{"formula": "CmAuAl4Ge2", "sg": "R-3m", "xc": "r2SCAN", "Cm 6d partial density of states at the Fermi level per eV per Cm atom": 0.42, "Cm 5f partial density of states at the Fermi level per eV per Cm atom": 0.082, "orbital-resolved DOS at E_F for Au 5d (eV⁻¹ per Au atom)": 0.023, "orbital-resolved DOS at E_F for Al 3p (eV⁻¹ per Al atom)": 0.11, "orbital-resolved DOS at E_F for Ge 4s (eV⁻¹ per Ge atom)": 0.015, "orbital-resolved DOS at E_F for Ge 4p (eV⁻¹ per Ge atom)": 0.11}
{"formula": "LaScTiIr2", "sg": "I-4m2", "xc": "r2SCAN", "orbital-resolved DOS at E_F for La 5d (eV⁻¹ per La atom)": 1.16, "orbital-resolved DOS at E_F for La 4f (eV⁻¹ per La atom)": 0.086, "orbital-resolved DOS at E_F for Sc 3d (eV⁻¹ per Sc atom)": 0.57, "orbital-resolved DOS at E_F for Ti 3d (eV⁻¹ per Ti atom)": 1.27, "orbital-resolved DOS at E_F for Ir 5d (eV⁻¹ per Ir atom)": 0.19}
{"formula": "dicopper trioxide", "sg": "Ia-3", "xc": "r2SCAN", "orbital-resolved DOS at E_F for Cu 3d (eV⁻¹ per Cu atom)": 0.46, "orbital-resolved DOS at E_F for O 2p (eV⁻¹ per O atom)": 0.45}
{"formula": "Ti2Ge3Si", "sg": "Pmma", "xc": "r2SCAN", "orbital-resolved DOS at E_F for Ti 3d (eV⁻¹ per Ti atom)": 0.55, "orbital-resolved DOS at E_F for Ge 4s (eV⁻¹ per Ge atom)": 0.006, "orbital-resolved DOS at E_F for Ge 4p (eV⁻¹ per Ge atom)": 0.067, "orbital-resolved DOS at E_F for Si 3p (eV⁻¹ per Si atom)": 0.083}
{"formula": "Y6Mg9Co2", "sg": "Pnnm", "xc": "r2SCAN", "orbital-resolved DOS at E_F for Y 4d (eV⁻¹ per Y atom)": 1.15, "orbital-resolved DOS at E_F for Co 3d (eV⁻¹ per Co atom)": 0.53}
{"formula": "MgAu2ZnAl", "sg": "P3m1", "xc": "r2SCAN", "orbital-resolved DOS at E_F for Au 5d (eV⁻¹ per Au atom)": 0.048, "orbital-resolved DOS at E_F for Zn 3d (eV⁻¹ per Zn atom)": 0.006, "orbital-resolved DOS at E_F for Al 3p (eV⁻¹ per Al atom)": 0.42}
{"formula": "Y4SiI5", "sg": "C2/m", "xc": "r²SCAN+rVV10", "orbital-resolved DOS at E_F for Y 4d (eV⁻¹ per Y atom)": 0.74, "orbital-resolved DOS at E_F for Si 3p (eV⁻¹ per Si atom)": 0.043, "orbital-resolved DOS at E_F for I 5p (eV⁻¹ per I atom)": 0.040}
{"formula": "Ti6C5O", "sg": "C2/m", "xc": "r2SCAN", "orbital-resolved DOS at E_F for Ti 3d (eV⁻¹ per Ti atom)": 0.40, "orbital-resolved DOS at E_F for C 2p (eV⁻¹ per C atom)": 0.10, "orbital-resolved DOS at E_F for O 2p (eV⁻¹ per O atom)": 0.098}
{"formula": "PdPt12Zn3", "sg": "P4/mmm", "xc": "r2SCAN", "orbital-resolved DOS at E_F for Pd 4d (eV⁻¹ per Pd atom)": 0.60, "orbital-resolved DOS at E_F for Pt 5d (eV⁻¹ per Pt atom)": 0.86, "orbital-resolved DOS at E_F for Zn 3d (eV⁻¹ per Zn atom)": 0.011}
{"formula": "Zr3CSbN", "sg": "P-3m1", "xc": "r2SCAN", "orbital-resolved DOS at E_F for Zr 4d (eV⁻¹ per Zr atom)": 0.68, "orbital-resolved DOS at E_F for C 2p (eV⁻¹ per C atom)": 0.11, "orbital-resolved DOS at E_F for Sb 5s (eV⁻¹ per Sb atom)": 0.033, "orbital-resolved DOS at E_F for Sb 5p (eV⁻¹ per Sb atom)": 0.62, "orbital-resolved DOS at E_F for N 2p (eV⁻¹ per N atom)": 0.17}
{"formula": "Ba3In3Al2", "sg": "Cmcm", "xc": "r2SCAN", "orbital-resolved DOS at E_F for Ba 5d (eV⁻¹ per Ba atom)": 0.41, "orbital-resolved DOS at E_F for In 5s (eV⁻¹ per In atom)": 0.031, "orbital-resolved DOS at E_F for In 5p (eV⁻¹ per In atom)": 0.44, "orbital-resolved DOS at E_F for Al 3p (eV⁻¹ per Al atom)": 0.23}
{"formula": "CrGePO", "sg": "P4/nmm", "xc": "r2SCAN", "orbital-resolved DOS at E_F for Cr 3d (eV⁻¹ per Cr atom)": 0.15, "orbital-resolved DOS at E_F for Ge 4s (eV⁻¹ per Ge atom)": 0.078, "orbital-resolved DOS at E_F for Ge 4p (eV⁻¹ per Ge atom)": 0.20, "orbital-resolved DOS at E_F for P 3p (eV⁻¹ per P atom)": 0.12, "orbital-resolved DOS at E_F for O 2p (eV⁻¹ per O atom)": 0.024}
{"formula": "Dy2Co3Si5", "sg": "Ibam", "xc": "r2SCAN", "orbital-resolved DOS at E_F for Dy 5d (eV⁻¹ per Dy atom)": 0.46, "orbital-resolved DOS at E_F for Co 3d (eV⁻¹ per Co atom)": 0.72, "orbital-resolved DOS at E_F for Si 3p (eV⁻¹ per Si atom)": 0.22}
{"formula": "Zr3Ir2AuAl3", "sg": "P-62m", "xc": "r2SCAN", "orbital-resolved DOS at E_F for Zr 4d (eV⁻¹ per Zr atom)": 0.39, "orbital-resolved DOS at E_F for Ir 5d (eV⁻¹ per Ir atom)": 0.38, "orbital-resolved DOS at E_F for Au 5d (eV⁻¹ per Au atom)": 0.042, "orbital-resolved DOS at E_F for Al 3p (eV⁻¹ per Al atom)": 0.21}
{"formula": "Fe3Ir2", "sg": "C2/m", "xc": "r2SCAN", "orbital-resolved DOS at E_F for Fe 3d (eV⁻¹ per Fe atom)": 0.59, "orbital-resolved DOS at E_F for Ir 5d (eV⁻¹ per Ir atom)": 0.47}
{"formula": "Ba12Sr3In", "sg": "P4/mmm", "xc": "r2SCAN", "orbital-resolved DOS at E_F for Ba 5d (eV⁻¹ per Ba atom)": 0.51, "orbital-resolved DOS at E_F for Sr 4d (eV⁻¹ per Sr atom)": 0.28, "orbital-resolved DOS at E_F for In 5s (eV⁻¹ per In atom)": 0.015, "orbital-resolved DOS at E_F for In 5p (eV⁻¹ per In atom)": 0.64}